Computed values

We ran PBEsol ΔSCF on r²SCAN+rVV10 geometries on a surface Ti atom (bonded to 8 Si, and to Cl and Mo of the adsorbate; level with the adsorbate-free surface's top heavy atom; one of 2 alike) beside reacted MoCl5 (split into Cl3Mo (on Si and Ti) and 2 × Cl (on Ti)) on bare (001) surface of C54-TiSi2 (at a coverage of 0.64/nm²) (remark: its lab check passed, but had no case like this; the thin slab distorts; the surface is metastable, as it has a lower form; may be in another magnetic state; other products may be lower) and found that its Ti 2p3/2 CLS relative to the substrate component is 0.58 eV.
When the band of the bend of GeH bonded to three Si (2 modes per cell) at the reacting site after the step H2O(g) → OH* + H* (at the two atoms of one dimer (bare Si and bare Ge)) on (001) face of silicon (2×1 structure, rest of the surface covered with H) (simulation cell of 2.4 nm²) is calculated with GGA-PBEsol (remark: not checked against measurements; the product may have lower forms; rough, from few k-points), the IIR per cell (in-plane, x + y) is 580 km/mol.
When an ordered monolayer of the phosphonic acid C11H25O4P (R-PO(OH)2 → RPO3H* + ½ H2, R = 11-hydroxyundecyl) on bare Ni(111) surface is calculated with r²SCAN+rVV10 on rev-vdW-DF2 geometries (remark: not checked against measurements; a small difference, which magnifies errors), the ΔE per added molecule (3.21 → 3.85 molecules/nm², ΔE < 0 favorable) is -3.1 eV and the ΔE per added molecule (3.85 → 4.81 molecules/nm², ΔE < 0 favorable) is -2.7 eV.
We ran rev-vdW-DF2 on SnSSe on ZrSe2 with the Se plane at the interface (Se-Sn-S upward), AbC BcA stacking (atomic planes listed from the bottom, A/B/C for anions, layers strained to share one in-plane unit cell) (remark: not checked against measurements) and found that its valence band maximum with respect to the top-surface vacuum level is -6.144 eV and its conduction band minimum relative to the top vacuum level is -5.863 eV.